Crystal & System & Method & Remark & Result \\
\hline
surface reaction CH$_2$CHCHN(CH$_2$)CH$_2$(a) → CH$_2$NCH$_2$(a) + CH$_2$CHCH(a) on Si-terminated NiSi$_2$(111) with O preadsorbed at 7.8 atoms nm⁻² & 1.15 nm² of surface per periodic cell & harmonic transition-state theory on r2SCAN+rVV10//rev-vdW-DF2 & the same calculation in rev-vdW-DF2 missed its lab check on clean surfaces' barriers; the surface itself rearranges; the layer rearranges into a lower form than its reference; an adsorbed state may be short-lived; the layer has a lower arrangement that the search missed; counts from the reactant's rearranged layer; the search may have missed a lower arrangement of the layer; may include a further rebuilding of the surface & log10 of the forward rate coefficient in s⁻¹ at 200 °C -1.5; log10 of the forward rate coefficient in s⁻¹ at 300 °C 1.1; log10 of the forward rate coefficient in s⁻¹ at 400 °C 3.0 \\
abstraction reaction Si(CH$_3$)$_4$ + H → Si(CH$_2$)(CH$_3$)$_3$ + H$_2$ in the gas phase & - & CCSD(T)//ωB97X-D3(BJ) & the same calculation in ωB97M-V missed its lab check on activation energies & 298 K activation enthalpy for the doublet channel measured from the separated-reactant asymptote 37.0 kJ/mol \\